Ni3PdTi8 (space group P4/mmm) was studied in r2SCAN meta-GGA, where its ΔHf equals -0.32 eV/atom. Nb4Ru5Zn (space group P4/mmm) was studied in r2SCAN meta-GGA, where its ΔHf equals -0.30 eV/atom.